Computed values

compound	method	remark	result
La3Pd on amorphous ZrO2	r2SCAN meta-GGA	a learned potential made the glass; this method failed a lab check: effective work function on HfO₂	effective work function 3.563 eV
P63/mmc RhTe(10-10) on P41212 SiO2(100)	r2SCAN+rVV10 with HSE06 band edges	this method failed a lab check: a barrier's change between two metals on one substrate	electron barrier height 3.67 eV; hole barrier height 3.89 eV
Ba2HfS4(001) grown on CaMoO4(101)	r2SCAN+rVV10	-	work of separation (WoS) 0.76 J/m2; minimum interfacial distance 2.65 Å; interface dipole 0.35 eV
Mg(10-11) grown on cubic La2O3(110)	r2SCAN+rVV10	this method failed a lab check: work of separation	work of separation (WoS) 0.98 J/m2
crystalline WAlC2–Al2O3 interface, with 2 interfacial O atoms per nm²	r2SCAN meta-GGA	a learned potential made the glass; this method failed its lab check	effective work function 3.846 eV
YZn(110) on BaCu2S2(001)	r2SCAN+rVV10 with HSE06 band edges	this method failed a lab check: a barrier's change between two metals on one substrate	electron barrier height 0.92 eV; hole barrier height 1.11 eV
Fm-3m ScSe(100) on I4/mmm Na2HgO2(001)	r2SCAN+rVV10	-	minimum interfacial distance 1.76 Å; interface dipole 0.09 eV
GaSb(110) with a Re overlayer	r2SCAN with HSE06 band edges	this method failed a lab check: a barrier's change between two contacts on one III–V crystal; this method failed a lab check: a barrier's change between two nitrides or other such compounds on Si or Ge	electron barrier height 0.28 eV; hole barrier height 0.26 eV